Simulation summary

DFT-PBEsol run on Ru at the Σ9 symmetric tilt grain boundary with [1-10] tilt axis and (221) habit plane in fcc Ir, solute concentration at the boundary of 1 atom/0.89 nm² (remark: the same calculation in r2SCAN missed its lab check) finished: solute segregation energy to the lowest-energy site from a substitutional site in bulk Ir (negative if bound) = -0.05 eV
LAK on r²SCAN geometries run on a-GaZnO (Ga:Zn = 1:1), O atom (bonded to 1 Ga and 3 Zn at 1.84 to 2.10 Å), pristine structure from quench run 8 (remark: such values missed their lab check; a learned potential made the glass) finished: ¹⁷O NMR quadrupolar coupling parameter C_Q = -3.04 MHz
HSE06 on r²SCAN geometries run on a-InGaZnO (In:Ga:Zn = 2:1:2), Ga atom (neighbours O at 1.83, 1.86 and 1.96 Å; nearest metal Ga at 2.72 Å; 2.26 Å from the defect) with the most spin in its sphere at an O vacancy holding one H (charge 0; as H on metal; the missing O was bonded to 2 Ga and 1 Zn; nearest metals Ga at 1.7 Å, Zn at 1.9 Å, Ga at 2.3 Å, Zn at 3.0 Å and In at 3.4 Å) (remark: not checked against measurements; a learned potential made the glass; it may ionize in a larger cell; this method's Ga and In couplings were 30 to 70% too small in two measured radicals; the isotropic part lacks core polarization; this form is never the stable one in HSE06) finished: a_iso for ⁶⁹Ga = 3103 MHz, principal ⁶⁹Ga hyperfine coupling constant of smallest magnitude = 3028 MHz, ⁶⁹Ga hyperfine coupling A_yy (intermediate-magnitude principal value) = 3029 MHz, principal value of A(⁶⁹Ga) with the largest magnitude = 3252 MHz
LAK on r²SCAN geometries run on a-InGaZnO4 obtained at a quenching rate of 3 K ps⁻¹, Zn atom (bonded to 5 O and 1 H; to 4 O without the defect; 2.05 Å from the defect) at an O vacancy holding two H (charge 0; as two H on metals; the missing O was bonded to 2 In and 2 Zn; nearest metals In at 2.0 Å, Zn at 2.0 Å, Zn at 2.2 Å, In at 2.7 Å and Ga at 3.3 Å) (remark: such values missed their lab check; a learned potential made the glass) finished: ⁶⁷Zn quadrupolar coupling constant C_Q = 27.2 MHz
r²SCAN with semicore states run on a-InGaZnO (In:Ga:Zn = 3:2:1), In atom (bonded to 5 O at 2.07 to 2.30 Å) (the highest in coupling of 3 such), pristine structure from quench run 3 (remark: such values missed their lab check, which had only other elements; a learned potential made the glass) finished: ¹¹⁵In NMR quadrupolar coupling parameter C_Q = 275 MHz
one-shot HSE06 on r²SCAN+rVV10 orbitals and geometries run on a free-standing (011) film of 8 cation layers cut from polar orthorhombic (Pca21) ZrO2, polar axis c, with 2 H2O taken up on each face per 38 Å² cell (remark: the same calculation in r2SCAN+rVV10 missed its lab check; includes the effect of the field from its faces' net charge; the bare film is only metastable; it may have no barrier to the lower form; only metastable) finished: adsorption energy per H2O relative to the bare film (negative if favorable) = -1.454 eV
r²SCAN+rVV10 run on adsorbate-free Co (0001) facet, surface Co atom (bonded to H and 9 Co; level with the adsorbate-free surface's top heavy atom; one of 2 alike) beside the adsorbed product of the step NH3 → NH2* + H* (NH3 dissociates at a bond to H), adsorption density 1.19 nm⁻² (remark: the product may have lower forms) finished: interatomic distance between bonded Co and H atoms = 1.74 Å, minimum bond distance r_min(Co–Co) = 2.40 Å, longest Co–Co bond = 2.50 Å
DFT (r2SCAN) run on HfO2 (hafnium oxide) (Pca21), yttrium on the hafnium site adjacent to hydrogen in an interstitial position, charge -2, C1 symmetry, local vibrational mode: the 3rd highest of 3 finished: mode kinetic energy fraction on the defect H = 0.93, squared amplitude of the normalised mass-weighted eigenvector on one O atom at a distance of 2.23 Å from the defect H = 0.03
r²SCAN+rVV10 run on LiF surface with (100) orientation, ligand transfer F* + CH3COCl → Cl* + CH3COF, which hands Cl to a top Li atom (originally bonded to 5 F), 1.18 nm² surface cell (remark: the saddle may be that of another motion) finished: ΔE_ZPE for the barrier measured from the adsorbed state = 0.03 eV, zero-point contribution to the energy of the transition state above the separated reactants = 0.05 eV
HSE06 ΔSCF on r²SCAN+rVV10 geometries run on fluorinated rutile TiO2(110), with 5.2 terminal F and 5.2 bridging F per nm², C atom (bonded to 3 H and O) of intact adsorbed MeOH, coverage 0.87 per nm² (remark: not checked against measurements; one of several forms of this termination; the surface is metastable, as it has a lower form) finished: BE(C 1s) − BE(1s of C bonded to 3 H and O in gaseous MeOH) = 0.50 eV
r²SCAN+rVV10 run on bare (110)-oriented Mo, band of the symmetric Mo-C stretch of CH3 bonded to three Mo (one mode per cell) at the reacting site after the step AlMe2(OiPr) → AlMe(OiPr)* + Me*, cell area 1.1 nm² (remark: not checked against measurements; the product may have lower forms) finished: I_IR per cell (E ⊥ surface) = 0.2 km/mol
PBEsol on HSE06 geometries run on beta-Si3N4 (P63/m), Ge on Si's site next to Hf on Si's site, charge -1, spin 1/2, about C1 symmetry, nucleus: Si with 4 N at 1.65 to 1.75 Å, 3.06 Å from the atom with the most spin (remark: this charge is never the stable one; the isotropic part lacks core polarization) finished: ²⁹Si Fermi contact term = -64.2 MHz, A_dip(²⁹Si) (A∥ = A_iso + 2A_dip) = -2.84 MHz
DD-PBE0 on HSE06 geometries run on ordered Hf0.5Zr0.5O2 (Pc), nitrogen on the oxygen site adjacent to nitrogen on the oxygen site, polar orthorhombic phase, Hf and Zr in alternate (001) planes, charge +1, spin 1/2, on the O site with 1 Hf and 2 Zr at a mean 2.11 Å and the O site with 1 Hf and 2 Zr at a mean 2.11 Å, about C1 symmetry, nucleus: Zr with 5 O at 2.05 to 2.22 Å and 2 N at 2.06 to 2.20 Å, 2.06 Å from the atom with the most spin finished: ⁹¹Zr quadrupole coupling constant C_Q = 53.2 MHz, Voronoi spin population of the atom = -0.001 electrons
LC-ωPBE-D3(BJ)/SMD//B3LYP-D4 run on neutral Ge–Si bond hydrolysis in GeH2F–SiH3 (SiGe cluster model) in water, direct mechanism in pure water, no adduct, 3 extra explicit H2O (remark: this method missed its lab check) finished: ΔG of the reactant complex vs. separated reactants (25 °C) = 19.0 kJ mol⁻¹, Gibbs free energy of the transition state (Ge–O formation, Ge–Si cleavage, 3 H transfers) relative to the separated reactants at 25 °C = 171.5 kJ mol⁻¹, Gibbs energy ΔG of the post-reactive complex relative to the reactants at infinite separation (25 °C) = -0.1 kJ mol⁻¹
transition-state theory on r²SCAN+rVV10 run on isolated Mg adatom on Os(0001) at an A step (square microfacet) (remark: this method missed its lab check on barriers; only a scale, as the barrier is under 3 kT) finished: interlayer mass-transport rate per path, hopping mechanism, downward, at 250 °C = 1.5e+11 s⁻¹, interlayer mass-transport rate per path, hopping mechanism, downward, at 400 °C = 2.9e+11 s⁻¹
PBEsol on rescaled r²SCAN geometries run on intermetallic Ni2Al3 (P-3m1), I bound to the Al vacancy, lowest-energy Al site, I coordinated by 5 Ni and 6 Al, vacancy formation energy included, I referenced to I2 gas and Al to the pure element (remark: not checked against measurements) finished: energy of solution ΔE_sol (ZPE not included) = 2.77 eV, ZPE-corrected solution energy (ZPE from r2SCAN) = 2.79 eV
DFT-PBEsol run on Ta60Si15C25 (amorphous), prepared by the melt-quenching technique (remark: some light atoms bonded to each other; a learned potential made the glass) finished: DOS at E_F = 0.45 states/(eV atom)
HSE06 + one-dimensional multiphonon theory run on GaN (gallium nitride), iron on the gallium site adjacent to zinc on the gallium site, net magnetization 4 μB (q = 0), 5 μB (q = -1), metastable geometry for q = 0 (remark: from an extrapolated curve; near or past the s-wave limit, so it only shows fast capture; such values missed their lab check badly, and real capture can be far faster) finished: hole capture cross-section σ_p at 300 K via direct multiphonon emission, defect charge q = -1 before capture = 4.1e-14 cm², hole capture cross-section σ_p at 150 K via direct multiphonon emission, defect charge q = -1 before capture = 6.9e-14 cm², hole capture cross-section σ_p at 450 K via direct multiphonon emission, defect charge q = -1 before capture = 3.3e-14 cm², hole trapping coefficient at 300 K via direct multiphonon emission, trap charge state -1 prior to capture = 4.1e-07 cm³/s, apparent activation energy E_σ for hole capture at charge -1, from the cross-section near 300 K = -0.02 eV
rev-vdW-DF2 run on atomic H adsorbed on Rh(111) precovered with 2.5 (MeCp) per nm², 1.57 nm² cell (remark: this method missed its lab check on clean surfaces) finished: formation energy with H2(g) as the reference state = -0.41 eV
r²SCAN-D4/SMD//B3LYP-D4 run on wet-etch step in which aqueous H2PO4⁻ breaks the Si-O bond of the SiO2 cluster model Si(OSiH3)(OH)F-OSiH3, 3 additional explicit water molecules, 1 M etchant, associative pathway, not the lowest path found (remark: this method missed its lab check) finished: Gibbs energy of activation at 25 °C taken as the largest increase from the reactants or any preceding minimum = 50.7 kJ mol⁻¹
transition-state theory on RPBE//r²SCAN+rVV10 run on otherwise adsorbate-free AlSb(110) surface, reaction C2H5* + H* → C2H6(g) (recombinative desorption) at two bonded surface atoms (Al-C2H5 and Sb-H), 1.61 nm² surface cell (remark: r2SCAN+rVV10 missed its lab check on barriers) finished: log k (base 10, s⁻¹), 400 °C = 4.6, log k (base 10, s⁻¹), 550 °C = 6.1, log k (base 10, s⁻¹), 700 °C = 7.1
HISS run on low quartz (SiO2), hafnium on the silicon site adjacent to fluorine in an interstitial position, net magnetization 0 μB (q = +1), 1 μB (q = 0), metastable geometry for q = 0 (remark: it has rearranged away from the named sites; the same atoms are lower as another defect) finished: mass-weighted displacement ΔQ between charge states +1 and 0 = 19.50 amu^½ Å, largest shift in atomic position between the relaxed +1 and 0 charge states = 1.35 Å
ωB97M-V//ωB97X-D3(BJ) run on reactant complex of the gas-phase abstraction Cu(dmap)2 + OH → Cu(CH3N(CH3)CHCH(CH3)O)(dmap) + H2O, singlet; dmap: 1-dimethylamino-2-propoxide (remark: not checked against measurements) finished: enthalpy relative to the separated reactants at 298 K = -65.8 kJ mol⁻¹
harmonic transition-state theory on RPBE//rev-vdW-DF2 run on AlI3* → AlI2* + I* on the Al-terminated Al3Ta(110) surface with 3.6 N(CH3)2/nm² preadsorbed, surface cell area 1.4 nm² (remark: the layer rearranges into a higher form than its reference, and a lower one may exist; it may split as it lands; no saddle, and the path may rise further; may be too fast, as any rise to the separated fragments isn't counted; the reactant is unbound in this method, so this means little) finished: lg(k_fwd/s⁻¹) at 200 °C = 2.3, lg(k_fwd/s⁻¹) at 300 °C = 4.0, lg(k_fwd/s⁻¹) at 400 °C = 5.3
HSE06 ΔSCF on r²SCAN+rVV10 geometries run on Si(100)-(2×1) with two H atoms per dimer, one at each end, Cl atom (in Cl4HMo; bonded to Mo; 5.1 Å above the adsorbate-free surface's top heavy atom) of reacted MoOCl4 (split into Cl4Mo (on H) and O (on Si)), adsorption density 0.85 nm⁻² (remark: its lab check passed, but had no case like this; other products may be lower; less sure, as electrons probably drifted into a level that the hole pulls down) finished: binding energy E_b of the chlorine 2p3/2 level with respect to the vacuum level of the surface without adsorbates (calibrated to one measured line) = 203.30 eV
rev-vdW-DF2//r²SCAN+rVV10 run on AgCl surface with (100) orientation, reaction Ag* + pyridine(g) → Ag(py)* (py = pyridine) at a top Ag atom (originally bonded to 4 Cl), 1.81 nm² surface cell (remark: not checked against measurements; the whole slab distorted, so it may not be the real surface) finished: reaction energy ΔE for taking up the ligand = -0.78 eV
ωB97M-V without VV10//ωB97X-D3(BJ) run on gaseous PtCpMe3, name: (cyclopentadienyl)trimethylplatinum finished: dipole moment μ = 1.67 D
r²SCAN+rVV10//rev-vdW-DF2 run on Ru(EtCp)(dmpd) adsorbed on Ru(10-15) precovered with 5.9 CO per nm², 1.69 nm² cell, dmpd: 2,4-dimethylpentadienyl (remark: the same calculation in rev-vdW-DF2 missed its lab check on clean surfaces) finished: adsorption energy E_ads (negative = bound) = -4.33 eV, shift in adsorption energy vs. the clean surface (positive if weaker) = 0.37 eV
r²SCAN with HSE06 band edges run on InAlP2 (P-4m2), Ir on Al's site (remark: spin-orbit coupling matters here, and is left out; less sure for a partly filled d or f shell; a lower state may be missing) finished: donor level (+1/0) above E_v = 0.74 eV, donor level (+1/0) below E_c = 1.53 eV, acceptor level (0/−1) above E_v = 1.32 eV, acceptor level (0/−1) below E_c = 0.95 eV
DFT-PBEsol run on t-phase ZrO2 (P42/nmc) with 6.25% Sr (cation-site basis) and 3.12% compensating O vacancies (O-site basis), film constrained in plane to the (111) net of the polar phase, biaxially strained by +2%, own lowest-energy orientation, alloy modeled by one Zr30Sr2O62 SQS (remark: not checked against measurements; the tetragonal cell has distorted in this method) finished: min(a_pc, b_pc, c_pc) = 5.130 Å, max(a_pc, b_pc, c_pc) = 5.240 Å
r²SCAN+rVV10 run on (100)-oriented TaC with a clean surface, etch step ClF3(g) → Cl (on 1 Ta) + 3 F (each on 1 Ta) (ClF3 breaking its Cl-F bond), 1.29 nm² surface cell finished: zero-point energy correction to the reaction energy, from separated reactants to product = 0.04 eV
rev-vdW-DF2 run on Rh(CH2CHCH2)(CO)2* → Rh(CH2CHCH2)(CO)* + CO* step on a mixed Al/Rh-terminated RhAl(110) slab carrying 4.0 co-adsorbed C2H5 per nm², surface cell area 1.01 nm² finished: Rh-C bond length in the transition state (breaking bond) = 2.48 Å, ν_imag of the transition state (magnitude, slab frozen) = 88 cm⁻¹, net atomic Bader charges summed over the adsorbate in the transition state = -0.85 e, ZPE difference between transition state and initial state = -0.01 eV